RhCoO₃ (R3c, no. 161) by r2SCAN → density 7.34 g/cm³, cohesive energy 4.82 eV/atom
sodium orthophosphate (P-42₁c, no. 114) by r2SCAN → density 2.84 g/cm³, energy above competing phases 36 meV/atom, cohesive energy 4.58 eV/atom
hafnium disilicide (Fddd, no. 70) by r2SCAN → density 8.12 g/cm³, cohesive energy 5.72 eV/atom, states at Fermi level 0.289 per eV per atom [measured: HfSi2 (C49, Cmcm): density 8030 kg/m³]
triberyllium dinitride (Ia-3, no. 206) by r2SCAN → density 2.74 g/cm³, cohesive energy 5.41 eV/atom [measured: density 2.71 g/cm³ (cubic)]
Cs₃As₅O₉ (P31m, no. 157) by r2SCAN → density 3.95 g/cm³, energy above competing phases -24 meV/atom, cohesive energy 4.01 eV/atom
Co4Zn3Ge3 (P-3m1) by r2SCAN → density 8.14 g/cm³, energy above competing phases 76 meV/atom, cohesive energy 3.51 eV/atom, states at Fermi level 0.58 per eV per atom
Cu₂Ba₄S₃ (P-3m1, no. 164) by PBE → density 4.65 g/cm³, energy above competing phases 41 meV/atom, cohesive energy 4.04 eV/atom, states at Fermi level 0.19 per eV per atom
Ga₄Pt₄Nb₄H (Cmm2, no. 35), no spin by r2SCAN → density 10.72 g/cm³, cohesive energy 5.34 eV/atom, states at Fermi level 0.45 per eV per atom